r2SCAN+U run on Ca3NiMnO6 (R-3c), at 600 K finished: cubic forces at classical thermal displacements percent of harmonic = 20, four phonon percent of heat carrying phonons scattering = 11, tunnelling percent of conductivity = 30
r2SCAN run on intermetallic La7Ni3 (P63mc) finished: superconducting temperature at other mu star (0.10) = 6.6 K, superconducting temperature at other mu star (0.16) = 4.7 K
r2SCAN run on iridium sulfide Ir2S3 (R-3c), at 600 K finished: median free path (heat carriers) = 60 nm, median speed (heat carriers) = 2.7 km/s, median lifetime (heat carriers) = 21 ps
r2SCAN run on inverse perovskite Sc3AlN finished: phonon energy below which half of the resistivity at 77 K lies = 25 meV